cubic Mo1 Nb1 (110) (space group Fd-3m, no. 227), film 9.0 angstroms in thickness
functional: HSE06
remark: doubtful
electronic DOS in a window of about ±0.2 eV centered on the Fermi energy: 0.705 states/eV per atom

hexagonal Sb2 Zn1 Zr6 (10-10) (space group P-62m, no. 189), film 13.2 angstroms in thickness
functional: r²SCAN
electronic DOS in a window of about ±0.2 eV centered on the Fermi energy: 0.931 states/eV per atom